DFT results

* elementary step SiHBr3* + * → SiBr3* + H* on tetragonal MoSi2(112) with Si termination: harmonic transition-state theory on optB88-vdW//rev-vdW-DF2 (remark: the same calculation in rev-vdW-DF2 missed its lab check on barriers) base-10 logarithm of the forward reaction rate constant in s⁻¹ at 200 °C 8.3, base-10 logarithm of the forward reaction rate constant in s⁻¹ at 300 °C 9.0, base-10 logarithm of the forward reaction rate constant in s⁻¹ at 400 °C 9.5, log10 kb (s⁻¹ per site, unit coverages) at 300 °C -2.3, log₁₀ of the surface reaction probability per collision from the gas phase at 300 °C -2.7
* isolated neutral N–In atom pair, lowest-lying electronic state obtained: scalar-relativistic r²SCAN E(HOMO) at a distance of 1.6 Å -5.71 eV, E(HOMO) at a distance of 1.8 Å -5.49 eV, E(HOMO) at a distance of 2 Å -5.00 eV
* bond scission of adsorbed CHC that gives C2* and H* on ruthenium (10-15): harmonic transition-state theory on optB88-vdW//rev-vdW-DF2 (remark: the same calculation in rev-vdW-DF2 missed its lab check on barriers) base-10 logarithm of the forward reaction rate constant in s⁻¹ at 200 °C 5.8, base-10 logarithm of the forward reaction rate constant in s⁻¹ at 300 °C 7.1, base-10 logarithm of the forward reaction rate constant in s⁻¹ at 400 °C 8.1, log10 kb (s⁻¹ per site, unit coverages) at 300 °C 6.3
* SiF + SH⁺ product channel in the gas-phase dissociation of SiF(SH)⁺: ωB97M-V//ωB97X-D3(BJ) (remark: not checked against measurements) dissociation energy D_0 4.78 eV
* Al in Fm-3m, pair of substitutional Cu and Ti atoms on the Al sublattice, 108-site cell, d_pair = 4.03 Å, site-to-site distance 3.99 Å, 4 host neighbors in common: r²SCAN (remark: this method missed its lab check on indium's pairs in Cu and Ag; may not be converged with the k-mesh) binding energy of the complex (positive if association is favoured) 0.005 eV
* one H2O molecule on free-standing monolayer h-BN with a triangular nine-atom hole (six B and three N) whose 9 rim atoms each carry one H, in its physisorption well on the way in: r²SCAN+rVV10 shortest O(molecule)–H(sheet) distance 2.38 Å, longest O-H bond length in the molecule 0.975 Å, maximum atomic displacement in the sheet 0.23 Å, net spin magnetic moment μs 0.00 μB
* reaction RhO(OH)2(g) + e⁻ → RhO(OH)(g) + OH⁻(g): PBE0-D3(BJ)//ωB97X-D3(BJ) (remark: not checked against measurements) 0 K thermochemical threshold energy 1.41 eV
* monoclinic HfO2 in P21/c, Se on O's site, on the O site with 3 Hf neighbours at a mean 2.08 Å, net spin 0 μB at charge +6 and 1 μB at charge +5, in a metastable form at charge +5: DD-r²SCAN (remark: it has rearranged away from the named sites; one charge is never the lowest (negative U); an unsure charge correction; such values missed their lab check) vertical photoluminescence energy for electron capture at charge +6 2.82 eV
* Si–Si bond oxidation in Si(OH)3-SiH3 (Si cluster model) by aqueous HO2⁻, 2 additional explicit water molecules, 1 M etchant, stepwise oxidation: DLPNO-CCSD(T)/CBS//B3LYP-D4 plus ωB97M-V/SMD solvation (remark: this method missed its lab check; the change with temperature is unreliable) log10 of the per-bond transition state theory rate in s⁻¹ at 80 °C in 1 M etchant 9.0
* TiO2 in the rutile structure, (100) film at -2% biaxial strain, space group Pnnm: LDA (remark: not checked against measurements) deformation energy vs. the unstressed lattice 23.8 meV per formula unit, mean in-plane stress (positive for tension) -6.4 GPa
* non-crystalline SiO2 carrying 4.1 OH per nm² of surface, N atom (in a molecule with no bond to the surface; bonded to 3 C; accepting an H bond from O) of intact adsorbed NMe3, adsorbate coverage of 0.69 per nm²: PBEsol ΔSCF on r²SCAN+rVV10 geometries (remark: not checked against measurements; one small patch, and a learned potential made the glass; the surface is metastable, as it has a lower form; at best metastable, as a reacted form is lower) core-level N 1s binding-energy shift (relative to N bonded to 3 C in gaseous NMe3) 1.13 eV
* 2H-WS2:V (P63/mmc, [V] = 3.7×10²⁰ cm⁻³, 2% of W sites), ordered uncharged dopants in a bulk layered crystal, r2SCAN+rVV10-optimized lattice of the undoped material, spin-orbit effects ignored: LAK on r²SCAN+rVV10 geometries (remark: not checked against measurements) change in VBM energy due to doping, with the host atom cores as reference 0.056 eV, spectral weight PKm(k) of the valence band edge state 97 %, fraction of the valence band edge state on vanadium 4.8 %, shift of the conduction band minimum on doping, referenced to the host atomic cores 0.021 eV, band-unfolding weight of the CBM state 99 %, atom-projected weight of V at the conduction band edge EC 2.1 %
* NbSi2 in P6_222, point defect Pt(Nb): r²SCAN (remark: not checked against measurements) formation energy relative to the most stable Pt site in the extreme Nb-rich limit, where a native defect has zero formation energy 3.05 eV, formation energy relative to the most stable Pt site in the extreme Si-rich limit, where a native defect has zero formation energy 0.00 eV, relative formation energy of Pt (most stable site = 0) at chemical potentials midway between the two limits 0.00 eV
* gas-phase reaction MgMe2 → MgMe + Me: CCSD(T)//PBE0-D3(BJ) (remark: not checked against measurements) BDE_298 267.7 kJ mol⁻¹
* gas-phase reaction TaF4(NiPr2) → TaF4(NHiPr) + propene: PBE0-D3(BJ) (remark: not checked against measurements) heat of reaction at 298 K (ΔH, negative if exothermic) 74.9 kJ mol⁻¹, entropy of reaction at 298 K and 1 bar 188 J/(mol K)
* RhAl in Pm-3m, free-standing 3.01 nm thick (111) film, 35 atomic layers, both faces Al-terminated, 300 K, current along [1-21]: PBEsol + non-self-consistent spin-orbit coupling on rescaled r²SCAN geometries (remark: not checked against measurements) G_ball/W (ΔEF = -0.2 eV) 15.2 G₀/nm, G_ball/W (ΔEF = -0.1 eV) 15.8 G₀/nm, G_ball/W (ΔEF = +0.1 eV) 15.2 G₀/nm, G_ball/W (ΔEF = +0.2 eV) 16.5 G₀/nm
* β-ZrF4(100), reaction Zr* + 4 F* + SiI4(g) → Zr vacancy + ZrF3I(g) + SiFI3(g) at a top Zr atom (originally bonded to 6 F), 1.54 nm² cell: ωB97M-V//r²SCAN+rVV10 (remark: r2SCAN+rVV10 missed its lab check on which materials etch) overall reaction energy per atom removed 3.27 eV
* subsurface interstitial B under the ferromagnetic Co(0001) surface, 2.1 B atoms/nm², most stable site up to 2.15 Å deep: r²SCAN+rVV10 on rescaled rev-vdW-DF2 geometries (remark: the same calculation in rev-vdW-DF2 missed its lab check on pure metals) energy of absorption per B atom from BH3 gas with release of 3/2 H2 gas (negative if exothermic) -0.24 eV, relative energy vs. surface B -0.19 eV
* the first intermediate in the aqueous cleavage of the Si-O bond of Si(OSiH3)F2-OSiH3 (a cluster model of SiO2) by H2F3⁻, 3 further explicit waters, etchant at 1 mol/L, associative path; at this point: adduct: ωB97M-V/SMD//B3LYP-D4 WBI of the Si–O bond to the leaving group 0.66, IAO charge on the central Si atom 1.99 e, leaving-oxygen IAO charge -1.01 e
* reaction [SbCl3(OH)]⁻ + H2O ⇌ [SbCl3(OH)2]²⁻ + H⁺ in aqueous solution: r²SCAN-D4/SMD//B3LYP-D4 with 12 explicit outer waters (remark: the same calculation in ωB97M-V/SMD missed its lab check; the method's mean absolute error on like measurements is 2.6 log units; a species often fell apart among outer waters) pK_a at 25 °C 1.3
* gas-phase negative ion formation via e⁻ + LaOCl → LaO + Cl⁻: r²SCAN-D4//ωB97X-D3(BJ) (remark: not checked against measurements) 0 K thermochemical threshold energy 1.41 eV
* InGaZnO4 in the amorphous phase, O atom (bonded to 1 In, 1 Ga and 2 Zn at 1.83 to 2.61 Å), defect-free quenched configuration #7: r²SCAN with semicore states (remark: such values missed their lab check; a learned potential made the glass) ¹⁷O QCC (C_Q) -3.69 MHz
* cubic SrTiO3 in Pm-3m, Ru on Sr's site: r²SCAN (remark: the spin is unsure) unpaired electron count at charge +3 1, unpaired electron count at charge +1 1, unpaired electron count at charge 0 0.0, unpaired electron count at charge -2 0.0, local magnetic moment on the Ru atom in charge state +3, within its PAW sphere 0.76 μB, local magnetic moment on the Ru atom in charge state +1, within its PAW sphere 0.88 μB
* ytterbium-doped zinc blende GaN, 8.33 at.% on the cation sublattice, unstressed, disorder represented by a single Ga44Yb4N48 quasirandom cell: r²SCAN+rVV10 (remark: not checked against measurements) lattice parameter a 4.543 Å
* WC in P-6m2, cobalt impurity atoms dissolved, Δμi ≤ 0 and vacancy E_f ≥ 0 as the only bounds on the rich limits, no limits from other compounds: PBEsol on r²SCAN geometries (remark: the same calculation in r2SCAN missed its lab check) W-rich equilibrium activation enthalpy of diffusion via V_W, with its most stable site as the zero of energy 10.02 eV, equilibrium activation energy for diffusion by the C vacancy mechanism, relative to its most stable site (W-rich limit) 6.87 eV, equilibrium activation energy for diffusion by the W vacancy mechanism, relative to its most stable site (C-rich limit) 9.52 eV, C-rich equilibrium activation enthalpy of diffusion via V_C, with its most stable site as the zero of energy 8.35 eV
* amorphous Ga-Zn-O with Ga:Zn = 1:5, O atom (bonded to 1 Ga and 3 Zn; 2.88 Å from the defect) at interstitial H (charge -1; as H on metal; nearest metals Zn at 1.6 Å, Zn at 1.8 Å, Zn at 2.6 Å, Ga at 2.9 Å and Zn at 3.2 Å): HSE06 on r²SCAN geometries (remark: such values missed their lab check; a learned potential made the glass; usually not the lowest form at this charge) ¹⁷O QCC (C_Q) -2.59 MHz
* (111) surface of rhodium carrying 1.0 Cl per nm² on the terrace, etch step *RhCl + *Cl → RhCl2(g) (the Rh is an adatom, and takes Cl from the terrace), 0.99 nm² surface cell: rev-vdW-DF2//r²SCAN+rVV10 (remark: not checked against measurements; its electronic state is in doubt; r2SCAN+rVV10's magnetism here may be an artefact; the open-shell product is less sure) reaction energy to the separated products 4.19 eV, desorption energy of the gaseous reaction product 4.36 eV
* cubic BAs in F-43m, C on B's site, charge +1, no free-carrier scattering, 1e20 defects/cm³: HSE06 (partly with r²SCAN force constants) + T-matrix and Boltzmann transport (remark: the same calculation in r2SCAN missed its lab check on dopants that give free carriers) mean phonon-defect scattering rate at 1.5 THz (mass perturbation only) 5.5e-05 ns⁻¹, mean phonon-defect scattering rate at 2 THz (mass perturbation only) 0.00018 ns⁻¹, mean phonon-defect scattering rate at 3 THz (mass perturbation only) 0.0010 ns⁻¹, mean phonon-defect scattering rate at 4 THz (mass perturbation only) 0.0047 ns⁻¹, mean phonon-defect scattering rate at 6 THz (mass perturbation only) 0.016 ns⁻¹, mean phonon-defect scattering rate at 8 THz (mass perturbation only) 0.0037 ns⁻¹
* Et2O adsorbed on hydroxylated α-Al2O3(0001), with 15.3 bridging OH per nm², associative (non-dissociative) adsorption at 0.73 nm⁻²: rev-vdW-DF2//r²SCAN+rVV10 (remark: not checked against measurements) ΔE_ads (negative means binding) -0.63 eV
* B-substituted rutile TiO2 (16-f.u. supercell, 2 B_Ti, 1 oxygen vacancy), space group P1, fully optimized lattice, most stable atomic arrangement found: r²SCAN+rVV10 (remark: not checked against measurements) effective coordination number of B 3, greatest distance of any B atom from its ideal site 1.14 Å, greatest distance of any O atom from its ideal site 0.32 Å
* gas-phase dissociative electron attachment e⁻ + SiCl(OMe)2 → SiCl(OMe) + OCH3⁻: r²SCAN-D4//ωB97X-D3(BJ) (remark: not checked against measurements) 0 K thermochemical threshold energy 1.55 eV
* rutile TiO2 with 1 Al for Ti and 1 F for O in 8 formula units, lowest arrangement found, (101) film clamped to the lattice of MoO2, space group P1, the ideal rutile cell's axes, single domain at 0 K and fixed strain: r²SCAN+rVV10 with PBEsol's Born charges and ε∞ (remark: this method missed its lab check; functionals disagree on how polar it is; for one orientation of the dopants; the cell is polar, so this may be a frozen ferroelectric's response; undoped rutile TiO2 comes out much too soft) orientationally averaged static dielectric constant 155, out-of-plane static κ 114, a-axis static dielectric constant 103, static εr along b 175, static εr along c 187